Simulation summary

C2Si3 (space group Cm, monoclinic) was studied in DFT-r2SCAN, where its average distance between C and its 4 nearest neighbours equals 1.752 angstrom.